{"compound": "BrI", "space_group": "Cmcm", "method": "PET-OMAD-S+D3(BJ) (machine-learned potential)", "ω_max(Γ) of the simulation cell [1/cm]": 183.4}
{"compound": "trigonal AsBeHZn", "space_group": "P3m1", "method": "PET-OMat-S (machine-learned potential)", "ω_max(Γ) of the simulation cell [1/cm]": 1569}
{"compound": "rock-salt InN", "space_group": "Fm-3m", "method": "LDA", "ω_max(Γ) of the simulation cell [1/cm]": 491.3}
{"compound": "Cu2ZnSnSe4", "space_group": "Pmn21", "method": "PET-MAD-S 1.6+D3(BJ) (machine-learned potential)", "ω_max(Γ) of the simulation cell [1/cm]": 229.9}
{"compound": "tetragonal intermetallic KCaBi", "space_group": "P4/nmm", "method": "PBEsol", "ω_max(Γ) of the simulation cell [1/cm]": 217.3}
{"compound": "monoclinic Cu2S2SiTe", "space_group": "Cc", "method": "r²SCAN", "ω_max(Γ) of the simulation cell [1/cm]": 484.7, "enthalpy of mixing ΔH_mix from the Imm2 end members Cu2SiS3 and Cu2SiTe3 [meV/atom]": 71.35}
{"compound": "tetragonal zircon BiVO4", "space_group": "I41/amd", "method": "PBEsol", "ω_max(Γ) of the simulation cell [1/cm]": 861.8}
{"compound": "monoclinic intermetallic Nb3Fe", "space_group": "C2/m", "method": "PET-OMat-S (machine-learned potential)", "ω_max(Γ) of the simulation cell [1/cm]": 257.4}
{"compound": "monoclinic AlGaTe3 (aluminum gallium telluride)", "space_group": "Cc", "method": "SevenNet-0 (machine-learned potential)", "ω_max(Γ) of the simulation cell [1/cm]": 297.7, "enthalpy of mixing ΔH_mix from the Imm2 end members Al2Te3 and Ga2Te3 [meV/atom]": -4.030}
{"compound": "monoclinic AsB2P", "space_group": "Cm", "method": "PET-OMAD-S (machine-learned potential)", "ω_max(Γ) of the simulation cell [1/cm]": 752.8, "enthalpy of mixing ΔH_mix from the P63mc end members BAs and BP [meV/atom]": 14.79}
{"compound": "orthorhombic Pd3O4 (palladium oxide)", "space_group": "Cmmm", "method": "SevenNet-0 (machine-learned potential)", "remark": "doubtful: it relaxed to a cell whose proportions differ from the given one's by over 8%", "ω_max(Γ) of the simulation cell [1/cm]": 425.3}
{"compound": "tetragonal SrO (strontium oxide)", "space_group": "P4/nmm", "method": "LDA", "ω_max(Γ) of the simulation cell [1/cm]": 432.2}
{"compound": "Ba3Cd2Sb4", "space_group": "C2/m", "method": "PBEsol", "ω_max(Γ) of the simulation cell [1/cm]": 168.9}
{"compound": "monoclinic AsSeTi", "space_group": "C2/m", "method": "PET-MAD-S 1.6 (machine-learned potential)", "ω_max(Γ) of the simulation cell [1/cm]": 310.2}
{"compound": "monoclinic ordered Cd0.75Hg0.25Se", "space_group": "Cm", "method": "r²SCAN", "ω_max(Γ) of the simulation cell [1/cm]": 182.4, "enthalpy of mixing ΔH_mix from the P63mc end members CdSe and HgSe [meV/atom]": 2.847}
{"compound": "tetragonal MnZnS2 (manganese zinc sulfide)", "space_group": "P-4m2", "system": "on the lattice of MnZnSe2", "method": "rVV10", "ω_max(Γ) of the simulation cell [1/cm]": 275.5, "highest spin magnetic moment among all atomic sites [Bohr magnetons]": 4.007}
{"compound": "orthorhombic ordered Sc0.4Ga0.4In0.2N", "space_group": "Immm", "method": "HSE06", "ω_max(Γ) of the simulation cell [1/cm]": 693.0}
{"compound": "KRbSiF2Cl4", "space_group": "Cm", "method": "r²SCAN", "ω_max(Γ) of the simulation cell [1/cm]": 841.3, "enthalpy of mixing ΔH_mix from the C2/m end members Rb2SiF2Cl4 and K2SiF2Cl4 [meV/atom]": 2.996}
{"compound": "Sr3PN", "space_group": "Cm", "method": "HSE06", "ω_max(Γ) of the simulation cell [1/cm]": 383.2}
{"compound": "CaIn2Sb", "space_group": "C2/m", "method": "r²SCAN", "remark": "doubtful: the k-mesh, or the interpolation on it, may be too coarse", "ω_max(Γ) of the simulation cell [1/cm]": 179.2}
{"compound": "monoclinic intermetallic Au5Zn", "space_group": "P2/m", "method": "PET-MAD-S 1.6 (machine-learned potential)", "ω_max(Γ) of the simulation cell [1/cm]": 150.2}
{"compound": "orthorhombic AuHSe", "space_group": "Aem2", "method": "rVV10", "ω_max(Γ) of the simulation cell [1/cm]": 2186}
{"compound": "AgCuCdSnSe3S", "space_group": "P1", "method": "r²SCAN", "ω_max(Γ) of the simulation cell [1/cm]": 300.6, "enthalpy of mixing ΔH_mix from the I-4 end members AgCuCdSnSe4 and AgCuCdSnS4 [meV/atom]": 1.427}
{"compound": "MgHgZnTe3", "space_group": "P2", "method": "HSE06", "ω_max(Γ) of the simulation cell [1/cm]": 263.3}
{"compound": "orthorhombic BGaN2", "space_group": "Pmc2_1", "method": "r²SCAN", "ω_max(Γ) of the simulation cell [1/cm]": 1005, "enthalpy of mixing ΔH_mix from the P63mc end members GaN and BN [meV/atom]": 246.2}
{"compound": "tetragonal ordered Cs0.5K0.5MgSb0.25As0.75", "space_group": "I4mm", "method": "HSE06", "ω_max(Γ) of the simulation cell [1/cm]": 311.4, "enthalpy of mixing ΔH_mix from the P4mm end members CsKMg2Sb2 and CsKMg2As2 [meV/atom]": 12.24}
{"compound": "monoclinic AgAsO2", "space_group": "P2_1/m", "method": "PBEsol", "ω_max(Γ) of the simulation cell [1/cm]": 667.6}
{"compound": "tetragonal CGa2O", "space_group": "P-4m2", "method": "PBEsol", "ω_max(Γ) of the simulation cell [1/cm]": 748.9}
{"compound": "monoclinic As2MgP2", "space_group": "P2_1/c", "method": "PBEsol+D3", "ω_max(Γ) of the simulation cell [1/cm]": 419.6, "enthalpy of mixing ΔH_mix from the P21/c end members MgP4 and MgAs4 [meV/atom]": 42.19}
{"compound": "cubic Sn", "space_group": "Fm-3m", "method": "PBEsol", "ω_max(Γ) of the simulation cell [1/cm]": 93.23}
{"compound": "monoclinic HfBr4 (hafnium bromide)", "space_group": "P2/c", "method": "MACE-MPA-0+D3(BJ) (machine-learned potential)", "ω_max(Γ) of the simulation cell [1/cm]": 252.4}
{"compound": "orthorhombic ordered Mo0.5W0.5O3", "space_group": "Pma2", "method": "HISS", "ω_max(Γ) of the simulation cell [1/cm]": 1105}